RuFe2Pd [P4/mmm], at 4 GPa
functional: DFT (PBEsol)
remark: doubtful
computed band gap: 0.00 eV